Computed values

r2SCAN+rVV10 gives a 5-atom Cu cluster on TiN(111), with a full layer of O in the places of the next N, and H on one O in three (most stable three-dimensional or standing geometry) (remark: an idealized termination) a smallest Cu-Cu separation within the cluster of 2.27 Å, a shortest adsorbate–O(surface) distance of 1.87 Å, a Bader charge transfer from the cluster to the support (positive when the cluster loses electrons) of 0.69 e, a net Hirshfeld spin moment of the cluster of 0.0 μ_B and an E_adh (vs. isolated cluster at its as-adsorbed geometry, positive if bound) of 3.64 eV.

r2SCAN+rVV10 gives a 6-atom Cu cluster on monolayer WS2 (lowest flat-lying form) (remark: the flat form isn't level) a smallest Cu-Cu separation within the cluster of 2.35 Å, a shortest adsorbate–S(surface) distance of 2.24 Å, a Bader charge transfer from the cluster to the support (positive when the cluster loses electrons) of 0.62 e, a net Hirshfeld spin moment of the cluster of 0.0 μ_B and an E_adh (vs. isolated cluster at its as-adsorbed geometry, positive if bound) of 3.20 eV.

r2SCAN+rVV10 predicts that Cu4/4H-SiC(0001):H (one H on each top-layer Si) (most stable three-dimensional or standing geometry) (remark: the heaped form may be barely stable, or a saddle) has a smallest Cu-Cu separation within the cluster of 2.26 Å, a shortest adsorbate–H(surface) distance of 1.57 Å, a Bader charge transfer from the cluster to the support (positive when the cluster loses electrons) of 0.05 e, a net Hirshfeld spin moment of the cluster of 0.0 μ_B and an E_adh (vs. isolated cluster at its as-adsorbed geometry, positive if bound) of 1.40 eV.

r2SCAN+rVV10 predicts that a 4-atom Cu cluster on bare wurtzite ZnO(10-10) (lowest heaped or upright form) has a smallest Cu-Cu separation within the cluster of 2.23 Å, a shortest adsorbate–O(surface) distance of 1.85 Å, a Bader charge transfer from the cluster to the support (positive when the cluster loses electrons) of 0.38 e, a net Hirshfeld spin moment of the cluster of 0.0 μ_B and an E_adh (vs. isolated cluster at its as-adsorbed geometry, positive if bound) of 4.85 eV.